Calculations on Na2Ca(O2)2 [No. 14] with derived from HSE06, and from the study of self-trapping (r2SCAN, with the carrier's self-interaction removed), with any spin-orbit correction yield a calculated separation of the self-trapped hole level from the CBM (any SOC correction included in the gap) of 1.58 eV.
As measured, NiWO4 (P2/c) has a band gap of 2.97 eV (wolframite). With HSE06, we obtain for wolframite-type nickel tungsten oxide a calculated band gap of 4.09 eV.